Calculated properties

We ran DFT-HSE06 on Zn-site Ag paired with a Zn monovacancy in ZnO (charge -2, spin 1/2, about Cs symmetry) and found that its sum of Ag atomic spin populations is 0.45 electrons, its sum of O atomic spin populations is 0.53 electrons and its sum of Zn atomic spin populations is 0.02 electrons.